Computed values

DFT-r2SCAN run on FeIn2S4 [I-4], -0.5% biaxial strain in the (110) plane finished: cell volume per atom = 24.3 Å3/atom
PBEsol+DMFT run on TaTiMoPd [P4mm], +4.5% shear strain between [100] and [001] finished: maximum long-time d-shell magnetic moment in the paramagnetic phase = 0.099 Bohr magnetons, largest instantaneous d-shell magnetic moment = 1.701 Bohr magnetons, quasiparticle mass enhancement 1/Z = 1.083